First-principles data

## 2H-MoS2 in P6_3/mmc, Se–O complex (Se_{S}–O_{S}), 2H polytype, at the measured lattice, charge 0, C1 symmetry
hybrid DFT (HSE06) results
mean O–Mo distance (defect O to 3 Mo neighbours): 2.052 Å